{"formula": "ZrMoS4", "sg": "P-3m1", "case": "Br substituting for S (site 4 of 4), 1 in 32", "xc": "BEEF-vdW", "N(E) within ~0.4 eV of EF [states/eV per atom]": 0.357}
{"formula": "V6RhSi", "sg": "Pm-3", "case": "Sn substituting for Si, 1 in 4", "xc": "HSE06", "N(E) within ~0.4 eV of EF [states/eV per atom]": 0.740}
{"formula": "Au6SnZn8", "sg": "R-3, no. 148", "case": "neutral N_i, 30-atom cell, from the pure elements", "xc": "GGA-PBEsol", "E_f [eV]": 1.4}
{"formula": "ordered In0.6Al0.4As0.2Sb0.8", "sg": "C2, no. 5", "case": "(100) surface, 9.9 Å film", "xc": "r²SCAN", "E_surf [J m-2]": 0.7}
{"formula": "BaCa2Ga2Zn2", "sg": "R-3m, no. 166", "case": "(11-20) surface, 11.4 Å film", "xc": "r²SCAN", "N(E) within ~0.2 eV of EF [states/eV per atom]": 0.503}
{"formula": "Sc2Al3SiGe", "sg": "Cm", "xc": "GGA-PBEsol", "N(E) within ~0.4 eV of EF [states/eV per atom]": 0.307, "G_Hill [GPa]": 70.77, "Hill-averaged Young's modulus [GPa]": 170.7, "Γ-point frequency of the computational cell's topmost phonon branch [cm^-1]": 384.2, "mixing energy relative to Sc2Al3Ge2 and Sc2Al3Si2 in the C2/m structure [meV/atom]": 3.005, "ν_VRH": 0.206}
{"formula": "CaO8Ti4", "sg": "R-3m, no. 166", "case": "N_O (site 2 of 2), 12.5% N", "xc": "GGA-PBEsol", "N(E) within ~0.4 eV of EF [states/eV per atom]": 0.423}
{"formula": "AsPd4", "sg": "P-42_1c, no. 114", "xc": "OFR2", "remark": "doubtful: it includes the strain energy of another functional's geometry", "enthalpy of formation [eV atom⁻¹]": -0.3}
{"formula": "Co3Ni8", "sg": "C2/m, no. 12", "xc": "LDA", "remark": "doubtful: it includes the strain energy of another functional's geometry", "enthalpy of formation [eV atom⁻¹]": 0.0}
{"formula": "RbAgS3", "sg": "C2/c", "case": "(001) surface, 14.0 Å film", "xc": "HISS", "CBM depth below vacuum [eV]": 2.4}
{"formula": "V4MoRh5", "sg": "P4/mmm", "xc": "LDA", "N(E) within ~0.4 eV of EF [states/eV per atom]": 0.985}
{"formula": "AgInPtSc", "sg": "F-43m, no. 216", "case": "(110) surface, 11.6 Å film", "xc": "TM", "calculated band gap Eg [eV]": 0.0}
{"formula": "AsMn2", "case": "(110)-oriented film, about 8 Å thick, with Cu for the outermost Mn", "xc": "GGA-PBEsol", "remark": "doubtful", "magnetic moment [μ_B/atom]": 0.2}
{"formula": "PbCd2STe2", "sg": "P3m1", "case": "(11-20) surface, 11.7 Å film", "xc": "HSE06", "calculated smallest direct gap [eV]": 2.293}
{"formula": "CaRh2Y", "sg": "P4/mmm, no. 123", "case": "(110) surface, 7.1 Å film", "xc": "GGA-PBEsol", "vacuum work function [eV]": 3.7}
{"formula": "B4Mn3", "sg": "Immm, no. 71", "case": "(100) surface, 4.4 Å film", "xc": "SevenNet-l3i5 (machine-learned potential)", "E_surf [J m-2]": 2.7}
{"formula": "Ge2Pd3Pt", "sg": "C2/c, no. 15", "xc": "HSE06", "remark": "doubtful: it includes the strain energy of another functional's geometry", "enthalpy of formation [eV atom⁻¹]": -0.7}
{"formula": "Ca2Cu9Sc", "sg": "C2/m, no. 12", "case": "(100) surface, 8.2 Å film", "xc": "r²SCAN+D3(BJ)-ATM", "calculated band gap Eg [eV]": 0.0}
{"formula": "C2SeSnTi4", "sg": "P-6m2, no. 187", "xc": "TASK", "N(E) within ~0.4 eV of EF [states/eV per atom]": 0.401}
{"formula": "ordered Hf0.5Zr0.5MoSi", "sg": "Pmn2_1, no. 31", "xc": "r²SCAN", "N(E) within ~0.4 eV of EF [states/eV per atom]": 0.424, "mixing energy relative to HfMoSi and ZrMoSi in the Pnma structure [meV/atom]": 0.947}
{"formula": "Zr4MnRh3", "sg": "P4/mmm", "case": "(110) surface, 11.4 Å film", "xc": "r²SCAN", "remark": "doubtful", "magnetic moment [μ_B/atom]": 0.3}
{"formula": "PtSr3", "sg": "P312, no. 149", "xc": "GGA-PBEsol", "N(E) within ~0.4 eV of EF [states/eV per atom]": 0.593}
{"formula": "AlMo2Ti", "sg": "F-43m, no. 216", "xc": "GGA-PBEsol", "bulk modulus K [GPa]": 196}
{"formula": "CuScSeSrTe2", "sg": "Cmcm, no. 63", "case": "(110) surface, 7.9 Å film", "xc": "GGA-PBEsol", "valence band maximum below the vacuum level [eV]": 4.7}